Calculated properties

DFT-HSE06 gives C-type VP3O9 in Cc, no. 9 a calculated least direct gap of 3.33 eV.
DFT-r2SCAN predicts that tetragonal SnIn3Au4Sr2 in P-4m2, no. 115 has a width of hyperbolic range of 0.00 eV and a mean interband ε2 from 800 to 2500 nm of 43.